formula	space group	functional	energy of mixing from LiInSe2 and LiGaSe2 in the R3m structure [meV/atom]
monoclinic ordered LiIn0.5Ga0.5Se2	No. 6	PBE	0.816